Q: What does PBEsol on r²SCAN+rVV10 geometries give for an anatase cell of 12 TiO$_{2}$ units with 4 Zn and 8 Ta occupying Ti positions (stress-free P-1 cell, most stable atomic arrangement found, axes from the ideal anatase unit cell (a ≤ b)) (remark: not checked against measurements)?
A: The avg. Ta Born effective charge (BEC, aa component) is 6.52 e, the bb component of the Born effective charge tensor averaged over Ta sites is 7.11 e, the site-averaged BEC of Ta along c is 5.93 e, the avg. Zn Born effective charge (BEC, aa component) is 2.76 e, the bb component of the Born effective charge tensor averaged over Zn sites is 2.47 e and the site-averaged BEC of Zn along c is 2.72 e.